Calculated properties

We ran hybrid DFT (HSE06) on interstitial O in amorphous InGaZnO4 of low density (5.24 g/cm³) (at a site where it rests at charge 0 as a peroxide ion, with O bonded to Zn at 1.96 Å, Zn at 2.10 Å, In at 2.23 Å, and O bonded to Zn at 2.01 Å, In at 2.32 Å) (remark: a learned potential made the glass; not checked against measurements, and a related check on crystals missed; a single hole may be bound too weakly; one site in one model) and found that its transition level below conduction band (0/-1) is 0.61 eV, its transition level below conduction band (-1/-2) is 1.30 eV, its transition level above valence band (0/-1) is 2.05 eV and its transition level above valence band (-1/-2) is 1.36 eV.